Within r²SCAN, carbon (Fd3̄m) (shear plane (111), shear direction [112̄], constant isotropic confining pressure 8 GPa, all other stresses relaxed, stress and strain zeroed after pressurization) is found to have a d(C–C) (most elongated C–C bond, shear strain γ = 17.5%) of 1.600 Å, a d(C–C) (most elongated C–C bond, shear strain γ = 21%) of 1.615 Å, a d(C–C) (most elongated C–C bond, shear strain γ = 24.5%) of 1.630 Å, a d(C–C) (most elongated C–C bond, shear strain γ = 28%) of 1.643 Å, a d(C–C) (most elongated C–C bond, shear strain γ = 31.5%) of 1.658 Å and a d(C–C) (most elongated C–C bond, shear strain γ = 32.6%) of 1.674 Å.